Computed values

Crystal, Case, Theory, Remark, E_TS − E(separated reactants) [eV]
amorphous Si3N4 with 4.3 NH2 and 4.3 NH per nm², "reaction N-H* + MoO2Cl2 → N-MoO2Cl* + HCl at a full inhibitor layer of butylamine (bound by BuNH2 → C4H11N*; 1.7 per nm²), less one molecule per cell,, 1.16 nm² cell", HSE06-D3(BJ)//r²SCAN+rVV10, "not checked against measurements; from a constrained structure, not a true saddle; its edge-sharing tetrahedra may be unusually reactive; one patch of a glass that a learned potential made; the products lie above the transition state; the slab has a lower form", -1.34